{"compound": "amorphous In-Zn-O with In:Zn = 1:3", "system": "Zn atom (bonded to 4 O at 1.99 to 2.03 Å), pristine structure from quench run 4", "method": "r2SCAN with semicore states", "remark": "such values missed their lab check; a learned potential made the glass", "electric quadrupole interaction constant C_Q(⁶⁷Zn) [MHz]": -12.5}
{"compound": "zinc-blende GaP", "space_group": "F-43m", "system": "B on P's site, charge -2, no free-carrier scattering", "method": "HSE06 (partly with r2SCAN force constants) + T-matrix and Boltzmann transport", "remark": "the same calculation in r2SCAN missed its lab check on dopants that give free carriers; the defect's scattering is probably a little low", "lattice thermal conductivity at 300 K for a defect concentration of 1 × 10¹⁷ cm⁻³ [W/m·K]": 114, "lattice thermal conductivity κ_L (300 K, 1e18 defects/cm³) [W/m·K]": 113, "lattice thermal conductivity at 300 K for a defect concentration of 1 × 10¹⁹ cm⁻³ [W/m·K]": 110, "lattice contribution to the thermal conductivity at 300 K with 1 × 10²⁰ defects per cm³ [W/m·K]": 88.3, "κ_ph (T = 300 K, n_def = 1 × 10²¹ cm⁻³) [W/m·K]": 46.2}
{"compound": "reaction C2* → 2 C* on Al-terminated γ-TiAl(110)", "method": "optB88-vdW//rev-vdW-DF2", "remark": "the same calculation in rev-vdW-DF2 missed its lab check; the saddle has no imaginary mode on a rigid slab; the surface itself rearranges; the barrier may be too low, as DFT didn't follow the whole path", "E_a from the adsorbed reactant [eV]": 0.87}
{"compound": "w-GaN:B with B at 8.33% of cation sites", "system": "(0001) growth plane, -2% biaxial strain, disorder represented by a single quasi-random Ga44B4N48 supercell", "method": "DFT (LDA)", "remark": "the same calculation in r2SCAN+rVV10 missed its lab check", "ε_∞,⊥": 5.48, "ε∞ (E ∥ c)": 5.86}
{"compound": "TiO2 in the rutile structure", "system": "(001) film, in-plane strain 25% of that for full clamping to MoO2, space group I212121", "method": "r2SCAN+rVV10", "remark": "not checked against measurements; its symmetry isn't settled", "average bond length d_av of Ti [Å]": 1.958, "shortest Ti bond length [Å]": 1.895, "effective coordination number (ECN) of titanium": 5.8, "Δr_max(Ti) from the ideal site [Å]": 0.09, "Δr_max(O) from the ideal site [Å]": 0.00}
{"compound": "gaseous Si(nPr)(OMe)2", "system": "name: dimethoxo(propyl)silicon", "method": "ωB97M-V//ωB97X-D3(BJ)", "silicon 3p content of the orbital vacated by vertical electron removal [%]": 43, "oxygen 2p content of the orbital vacated by vertical electron removal [%]": 18, "silicon 3s content of the orbital vacated by vertical electron removal [%]": 18, "carbon 2p content of the orbital vacated by vertical electron removal [%]": 11, "contribution from outside the free atoms' occupied shells to the orbital emptied by vertical ionisation [%]": 5, "rms radius of the hole orbital for vertical ionization [Å]": 1.8}
{"compound": "amorphous InGa3Zn2O8 with an amorphous Al2O3 overlayer", "system": "In atom (bonded to 5 O at 2.01 to 2.35 Å; 6.2 Å into the amorphous InGa3Zn2O8 from the interface) in a stack", "method": "PBEsol ΔSCF on HSE06 geometries", "remark": "atoms' shifts narrowly missed their lab check; one small model of the interface", "In 3d CLS vs. mean BE inside a-InGa3Zn2O8 [eV]": -0.07, "initial-state contribution to the In 3d core-level shift relative to the mean line inside the amorphous InGa3Zn2O8 [eV]": -0.04, "screening contribution to the In 3d binding energy shift relative to the average in the amorphous InGa3Zn2O8 interior [eV]": -0.03}
{"compound": "gaseous TaBr2", "system": "name: tantalum dibromide", "method": "r2SCAN-D4//ωB97X-D3(BJ)", "remark": "the doublet is spin-contaminated, so the true gap may differ much; a ground state's spin is unsure", "change in electronic energy from quartet to doublet [eV]": 0.17}
{"compound": "gas-phase DEA reaction TeOF + e⁻ → TeO + F⁻", "method": "CCSD(T)//ωB97X-D3(BJ)", "remark": "not checked against measurements", "thermodynamic threshold energy at 0 K [eV]": 0.39}
{"compound": "gas-phase dissociation InMe(NMe2)2⁻ → InMe(NMe2)⁻ + NMe2", "method": "ωB97M-V//ωB97X-D3(BJ)", "remark": "not checked against measurements", "dissociation energy D_0 [eV]": 1.41}
{"compound": "gas-phase reaction Al(CH3CH2CH2CH2)(CH3)2 → AlH(CH3)2 + CH3CH2CHCH2", "method": "transition-state theory on ωB97M(2)//PBE0-D3(BJ) with Lindemann falloff", "remark": "the same calculation in ωB97M-V missed its lab check on main-group rates", "log10 of the pressure-dependent rate constant in s⁻¹ at 300 °C and 100 Pa of N2": 1.6}
{"compound": "diamond-cubic Ge", "space_group": "Fd-3m", "system": "Ag on Ge's site, net spin 0 μB at charge +1 and 1 μB at charge 0", "method": "DFT-r2SCAN", "remark": "the spin is unsure; depends on the cell's size", "mass-weighted lattice relaxation ΔQ between the +1 and 0 charge states [amu^½ Å]": 1.91, "peak atomic displacement for the +1/0 charge-state pair [Å]": 0.07}